DFT results

tetragonal ZrO2 (P42/nmc), clamped to the polar phase's (111) plane at +3% biaxial strain, in its own lowest orientation / r²SCAN+rVV10 (remark: the tetragonal cell is distorted, and is tetragonal only on average; the atoms moved further after the cell was relaxed, which leaves some stress) / mean net Bader charge of Zr: 2.69 e / mean net Bader charge of O: -1.35 e